{"compound": "monoclinic GeSbTe3", "space_group": "P21/m", "system": "+2.25% shear strain between [010] and [100]", "method": "DFT (r2SCAN)", "remark": "doubtful", "density of states within about 0.2 eV of the Fermi energy [states/eV per atom]": 0.527}
{"compound": "hexagonal VHf6Sb2", "space_group": "P-62m", "method": "BLYP", "density of states within about 0.2 eV of the Fermi energy [states/eV per atom]": 0.802}
{"compound": "TaV7", "space_group": "I4/mmm", "system": "+3% shear strain between [001] and [100]", "method": "HSE12s+SOC", "density of states within about 0.2 eV of the Fermi energy [states/eV per atom]": 1.362}
{"compound": "cubic AlNi7", "space_group": "Fm-3m", "method": "optB86b-vdW", "density of states within about 0.2 eV of the Fermi energy [states/eV per atom]": 1.373, "near-EF spin polarization [%]": -57.09, "maximum site-projected spin moment [μ_B]": 0.379}